Computed values

[DFT-PBE] MgO [I4/mmm], P substituting for O, under -1.2% of biaxial strain in the (001) plane, 1 in 16: total spin moment m_s of the cell = 1 μ_B, largest single-site spin moment (m_max) = 0.299 μ_B
[DFT-PBE] copper monoxide (CuO) [P42/mmc, No. 131], chlorine dopant on an oxygen site (Cl_O), 6.25% Cl doping, +1% biaxial strain in the (001) plane: lattice parameter a = 2.988 Å, cell length c = 5.260 Å, mean dopant-site bond length (CN = 4) = 2.250 Å, relative variation of the volume per atom = 2.328 %